compound; space group; observed; theory; heat of formation [eV atom⁻¹]
SrC2; P42/mnm; SrC2 (tetragonal, I4/mmm): formation enthalpy -84 kJ/mol; rev-vdW-DF2; 0.0
ordered Mg0.2Hg0.8S; R3m, no. 160; -; r²SCAN+rVV10; -0.5
Hf6Al3C2N; C2/m, no. 12; -; DFT (r2SCAN); -0.9
Zr2AlSiGe; Imm2, no. 44; -; PET-OMat-S (machine-learned potential); -0.7